r2SCAN+rVV10 predicts that a free-standing HfO2 slab (parent phase: monoclinic P21/c, orientation: (001), cation layers: 6) (2×1 cell, bare, doped with 2 Gd for Hf and 1 O vacancy per 53 Å² cell, dopants in the outermost cation layer) (remark: not checked against measurements; includes a lasting rearrangement of the host; the k-mesh can miss a band edge; 4f levels left out) has a depth of the valence band maximum below the vacuum level of the face near the dopants of 6.18 eV, an ionization energy (IE) on the side opposite the dopants of 7.39 eV, an EA (surface nearest the dopants) of 2.14 eV, a far-side electron affinity of 3.34 eV and a computed band gap Eg (counting any surface states) of 4.0 eV.
r2SCAN-D4//PBE0-D3(BJ) predicts that the gas-phase reaction Al(CH3CH(CH2)CH3)2(acac) → Al(CH3CH(CH2)CH3)(acac)(CH3) + CH3CHCH2 (acac: acetylacetonate) (remark: the same calculation in ωB97M-V missed its lab check on main-group barriers) has an activation enthalpy ΔH‡ at 298 K, one step of 221.1 kJ mol⁻¹.
HSE06+rVV10 on r2SCAN+rVV10 geometries gives W (single atom) / free-standing 1L h-BN with one V_B (adatom at its adsorption site, supercell with 71 sheet atoms) an E_HOMO vs. vacuum level on the side with the atom of -4.63 eV and a lowest unoccupied eigenvalue aligned to the electrostatic vacuum potential on the atom's side of -1.77 eV.
HSE06 on r2SCAN geometries predicts that a Ga atom (neighbours O at 1.82, 1.86 and 1.89 Å; nearest metal Ga at 3.19 Å; 1.73 Å from the defect) with the most spin in its sphere at an O vacancy (charge +1; the missing O was bonded to 1 In, 1 Ga and 1 Zn; nearest metals Ga at 1.7 Å, Zn at 2.1 Å, In at 2.4 Å, Zn at 3.0 Å and Ga at 3.5 Å) in amorphous InGaZnO4 (a-InGaZnO4) (remark: not checked against measurements; a learned potential made the glass; this method's Ga and In couplings were 30 to 70% too small in two measured radicals; the isotropic part lacks core polarization; this form is never the stable one in HSE06) has an isotropic average Tr(A)/3 of the ⁶⁹Ga hyperfine tensor of 2130 MHz, a smallest-magnitude principal value of the ⁶⁹Ga hyperfine tensor of 2055 MHz, a ⁶⁹Ga hyperfine tensor eigenvalue of second-largest magnitude of 2055 MHz and a principal ⁶⁹Ga HFCC (largest in magnitude) of 2281 MHz.
ωB97M-V//ωB97X-D3(BJ) predicts that the gas-phase reaction NH2⁻ → NH + H⁻ (remark: not checked against measurements) has a 0 K dissociation energy of 3.86 eV.
scalar-relativistic ωB97M-V predicts that the Fe + Se system (two neutral atoms in free space) (lowest-lying state found, central collision (b = 0), energy in the centre-of-mass frame) (remark: not checked against measurements) has an apsis of the collision at 1000 eV of 0.558 Å and an apsis of the collision at 3000 eV of 0.3896 Å.
PBEsol ΔSCF on r2SCAN+rVV10 geometries gives a B atom (in B2H5; bonded to 4 H and B) of the adsorbed product of the step O-H* + B2H6 → O-B2H5* + H2 on hydroxyl-covered (0001) face of alpha-Al2O3 bearing 15.3 bridged OH groups per square nanometre (at a coverage of 0.73/nm²) (remark: its lab check passed, but had no case like this; the product may have lower forms) a B 1s binding energy (referenced to the vacuum level of the adsorbate-free surface, calibrated to one measured line) of 194.13 eV.
LAK predicts that La5Ru2 intermetallic (space group C2/c, No. 15) (crystal structure from r²SCAN, cell edges b, c, a in order of increasing length) has an average carrier speed at the Fermi level of 2.30 ×10⁵ m/s.
r2SCAN predicts that beta-Ga2O3 (C2/m) containing 1.6×10²¹ boron atoms per cubic centimeter in place of 4.17% of its gallium atoms (neutral dopants periodically arranged on Cs sites with 4-fold oxygen coordination, undoped lattice constants from r2SCAN, SOC omitted) (remark: not checked against measurements; another form is close in energy, and other methods may prefer it) has a conduction band velocity normalized to the undoped band's at the level one electron per dopant would reach (corrected for the dopant array's band folding) of 0.98, an unfolded conduction-band spectral weight at the Fermi level expected for one electron per dopant of 94 %, a relative B weight in conduction-band states at the one-electron-per-dopant filling level of 0.5 % and a conduction-band character from the original atom on the dopant site before substitution, at the one-electron-per-dopant Fermi level of 2.0 %.
optB88-vdW//r2SCAN+rVV10 predicts that the reaction Hf(MeCp)2Me(OMe) → Hf(MeCp)2(OMe)* + Me* (Hf(MeCp)2Me(OMe) = methoxo(methyl)bis(methylcyclopentadienyl)hafnium) at a full inhibitor layer of 3-hexyne (bound by hexyne → C6H9* + ½ H2; 3.2 per nm²) on clean (0001) surface of ruthenium (lateral cell area: 1.57 nm²) (remark: not checked against measurements; a product has no bond to the surface, and might desorb) has an adsorbed-product state energy with respect to the isolated reactants of 0.30 eV.
r2SCAN predicts that an Al substitutional on In in bixbyite In2O3 (ground-state structure at each charge state q) (remark: not checked against measurements) has a relaxation volume ΔV_rel of the +1 charge state, Fermi energy at the valence band edge of -10.1 Å^3 and a relaxation volume at charge +1, Fermi level at the bottom of the conduction band of -4.7 Å^3.
B3LYP-D4/C-PCM gives the second transition state in the aqueous cleavage of the Ge-O bond of Ge(OH)3-OSiH3 (a cluster model of SiGe's oxide) by H2O2 (keeping its O-O bond) (3 further explicit waters, etchant at 1 mol/L, associative path; at this point: Ge-O breaks and H transfer) a germanium–oxygen separation along the bond to the leaving group of 2.084 Å and an imaginary frequency (absolute value) of 437 cm-1.
r2SCAN+rVV10 gives AlMe2Cl adsorbed on Si0.5Ge0.5(100)-(2×1), with one H on each dimer atom (not dissociated, surface concentration 0.82E14 cm-2) (remark: one random arrangement of the alloy) a net Bader charge of the adsorbate of 0.00 e and a shift in the local vacuum level above the surface upon adsorption of 0.16 eV.
RPBE on rescaled r2SCAN geometries gives a free-standing 0.67 nm thick (111) film of Ir (space group Fm-3m) (3 atomic layers, with 7.8 F atoms/nm² adsorbed in an ordered layer on the top face, 300 K, current along [1-21]) (remark: not checked against measurements) a ballistic electrical conductance per unit width with a rigid -0.2 eV shift of the Fermi level of 14.3 G₀/nm, a ballistic electrical conductance per unit width with a rigid -0.1 eV shift of the Fermi level of 14.7 G₀/nm, a ballistic electrical conductance per unit width with a rigid +0.1 eV shift of the Fermi level of 14.5 G₀/nm and a ballistic electrical conductance per unit width with a rigid +0.2 eV shift of the Fermi level of 14.5 G₀/nm.
r2SCAN gives a freestanding NW (wire axis ∥ [111], D = 0.75 nm) of rhodium silicide (RhSi) (space group P2_13, No. 198) (Rh14Si14 per period, 28 atoms in total) (remark: partly reconstructed from the ideal cut) a N(EF) (with broadening, EF within the gap) of 0.0611 states/(eV atom).
PBE0-D3(BJ) on r2SCAN+rVV10 geometries gives the reaction Si-O + HCl → Si-Cl + H-O of one molecule with one Si-O bond in Si32C16O48H32 supercell representing OSG (SiCOH) with one CH2 bridge per three oxygen bridges (scission of one 1.63 Å bond chosen for its low-lying transition state, with 2 O and 2 C around the attacked silicon and 2 Si subtending 134° at the leaving oxygen) (remark: the glass is a bond-switching model; the attacked bond doesn't fully break) a computed Eg(Γ) at the transition state of 6.72 eV and a computed Eg (supercell, Γ, product state) of 6.98 eV.
DD-RSH-CAM gives the Mo interstitial in hexagonal InN (remark: an unsure finite-size correction; a lower state may be missing; the guest may have taken a host atom's site; less sure for a partly filled d or f shell; a charge may not be stable; this method missed its lab check) a (+6/+5) transition level above the valence band of 0.16 eV and a (+6/+5) transition level below the conduction band of 0.52 eV.
r2SCAN predicts that interstitial O paired with interstitial O in β-Ga2O3 (charge +2, on the O site with 3 Ga at 1.84 to 1.94 Å, atom: O with 2 O at 1.42 to 1.44 Å, part of the defect) has a ground-state q_Bader(O) of -0.13 e.
transition-state theory on rev-vdW-DF2//r2SCAN+rVV10 predicts that the reaction HfI4 → HfI3* + I* (opening one of the surface's Si-Si bonds) on 2×1-reconstructed Si(100) with both atoms of each dimer terminated by one H apiece (A = 1.18 nm², P = 10 Pa) (remark: this method missed its lab check on sticking probabilities; a lower path may exist; with estimated vibrations) has a lg(k/s⁻¹) for the reaction starting from the adsorbed state, 250 °C of -9.2.
rev-vdW-DF2 gives surface-bound SiCl3I on PtSi (011) in the b < a < c axis setting, Si-terminated (remark: this method missed its lab check) an energy of adsorption (negative = exothermic) of -0.48 eV and a formation energy w.r.t. HCl(g) + SiH4(g) + HI(g) + H2(g) of -3.48 eV.
transition-state theory on r2SCAN+rVV10 predicts that the reaction Si-CH3 + HCl → Si-Cl + CH4 of one molecule with one Si-CH3 bond in organosilicate glass (SiCOH) with one methyl group to three Si (modelled as Si30C10O55H30) (at one 1.84 Å bond picked as typical, with the attacked Si bonded to 3 O and 1 C, and the leaving C to 3 H and 1 Si at angles of 107°, 113° and 114° to the bond) (remark: not checked against measurements; the glass is a bond-switching model; no tunnelling or back reaction) has a log₁₀ A (pre-exponential factor A in s⁻¹, with zero-point correction, 25 °C) of 11.6, an intrinsic rate constant at 400 °C with the molecule in place at the bond (log10 of the value in s⁻¹) of -3.9, a log₁₀ of the pseudo-first-order rate constant per bond in s⁻¹, in equilibrium with gas at 1 bar and 400 °C of -7.4, a log₁₀ A (pre-exponential factor A in s⁻¹, with zero-point correction, 400 °C) of 11.7, an intrinsic rate constant at 900 °C with the molecule in place at the bond (log10 of the value in s⁻¹) of 2.7 and a log₁₀ of the pseudo-first-order rate constant per bond in s⁻¹, in equilibrium with gas at 1 bar and 900 °C of -1.7.
detailed balance with unit sticking on rev-vdW-DF2 gives H2 adsorbed at the Ni-terminated (100) face of δ-Ni2Si, with axes b < a < c (remark: this method missed its lab check on binding energies) a lg(k_des/s⁻¹) at T = 200 °C of 9.0, a lg(k_des/s⁻¹) at T = 300 °C of 9.9 and a lg(k_des/s⁻¹) at T = 400 °C of 10.6.
rev-vdW-DF2//r2SCAN+rVV10 gives Hf(NEtMe)4 adsorbed on α-cristobalite SiO2(101) with 4.9 Si-CH3 per nm² (not dissociated, surface concentration 0.61E14 cm-2) (remark: not checked against measurements) an adsorption energy, defined as E(adsorbate/surface) − E(surface) − E(free adsorbate) of -0.57 eV.
rev-vdW-DF2 predicts that Zn in place of one Si atom 0.4 Å below the Si-terminated NbSi2(10-12) surface has a height of the zinc atom over the uppermost atoms of the pristine surface of -0.17 Å, a Zn offset from the lattice site of 0.26 Å, a minimum Zn–Si interatomic distance of 2.64 Å, a minimum Zn–Nb interatomic distance of 2.77 Å, a Bader effective charge of Zn of -0.09 e and a max. host atom displacement of 0.07 Å.
rev-vdW-DF2//r2SCAN+rVV10 gives the reaction C4H9S* + H2O → BuSH + OH* at a full inhibitor layer of butanethiol (bound by BuSH → C4H9S* + ½ H2; 6.1 per nm²) on clean (0001) surface of cobalt (lateral cell area: 1.47 nm²) (remark: r2SCAN+rVV10 missed its lab check on layers' densities and losses; a higher saddle may lie on the way) an ETS − E(separated reactants) of 1.29 eV and a maximum barrier from a local minimum on the reaction path of 0.87 eV.
r2SCAN gives a missing Cu atom in Cu3Al intermetallic (space group Pmmn, No. 59) (a < b setting) (remark: not checked against measurements) a pressure derivative of the migration enthalpy, ∂Hm/∂p, for hops along c of 2.6 Å^3, a Vineyard attempt frequency along c of 5.1 THz and a modulus of the saddle-point imaginary phonon frequency for c-axis migration of 2.6 THz.
harmonic transition-state theory on rev-vdW-DF2 gives the dissociation of adsorbed SiClOCH3 into adsorbed CH3O and SiCl on the Si-terminated TaSi2(10-12) surface (remark: this method missed its lab check on barriers) a log10 of the forward rate coefficient in s⁻¹ at 200 °C of 12.3, a log10 of the forward rate coefficient in s⁻¹ at 300 °C of 12.4, a log10 of the forward rate coefficient in s⁻¹ at 400 °C of 12.5 and a log10 of the backward rate constant in site⁻¹ s⁻¹ at 300 °C and unit coverages of 8.1.
detailed balance with unit sticking on r2SCAN+rVV10//rev-vdW-DF2 gives Al(CH3)2F on Mo(110) (remark: the same calculation in rev-vdW-DF2 missed its lab check on binding energies; a pose with a barely broken bond is lower; some starts fell apart, so it may be short-lived) a lg(k_des/s⁻¹) at T = 200 °C of -3.5, a lg(k_des/s⁻¹) at T = 300 °C of 0.2 and a lg(k_des/s⁻¹) at T = 400 °C of 2.8.
LAK on r2SCAN geometries predicts that an O atom (bonded to 3 In; 3.11 Å from the defect) at an O vacancy holding one H (charge -1; as H on metal; the missing O was bonded to 1 In, 1 Ga and 1 Zn; nearest metals Zn at 1.8 Å, In at 1.8 Å, In at 2.8 Å, In at 2.9 Å and Ga at 3.1 Å) in a-In–Ga–Zn–O with cation ratio In:Ga:Zn = 4:2:3 (remark: such values missed their lab check; a learned potential made the glass; metals trap two of the electrons, and in HSE06 such forms are almost never as stable as charge +1) has a nuclear quadrupole coupling constant C_Q of ¹⁷O of 3.21 MHz.
rev-vdW-DF2 predicts that the hydrogen atom adsorbed on the (111) surface of rhodium (H at its most stable site, 1.8 atoms/nm²) has a lowest of the three vibrational frequencies of H (host atoms fixed) of 731 cm-1, an intermediate frequency among the three frozen-host vibrational modes of the hydrogen atom of 740 cm-1 and a highest of three vibrational eigenfrequencies with only the H atom free to move of 1074 cm-1.
r2SCAN gives polar orthorhombic (Pca21) ZrO2 with Y on 6.25% of the cation sites, compensating vacancies on 1.56% of the O sites and uncompensated vacancies on 3.12% of the O sites (stress-free, one quasi-random Zr30Y2O61 cell, single domain, axis 1 the long one and 3 along the polarization as counted from fluorite) (remark: not checked against measurements) an elastic stiffness constant C11 of 331 GPa, an elastic stiffness constant C22 of 358 GPa, an elastic stiffness constant C33 of 352 GPa, an elastic stiffness constant C23 of 120 GPa, an elastic stiffness constant C13 of 105 GPa and an elastic stiffness constant C12 of 130 GPa.
ωB97X-D3(BJ) predicts that gaseous CoH2F⁺ (quartet, rearranged, cation of: fluorodihydridocobalt) has a harm. freq. (mode 1/6, ascending) of 128 cm-1, a harm. freq. (mode 2/6, ascending) of 191 cm-1, a harm. freq. (mode 3/6, ascending) of 727 cm-1, a harm. freq. (mode 4/6, ascending) of 796 cm-1, a harm. freq. (mode 5/6, ascending) of 1056 cm-1 and a harm. freq. (mode 6/6, ascending) of 3955 cm-1.